Simulation summary

lanthanum yttrium lutetium oxide (La₂Y₃LuO₉) (space group Cm, #8), neutral La-on-Y antisite (site 1 of 3), pure-element reservoirs, 30-atom supercell / PBE / formation energy E_f: 0.34 eV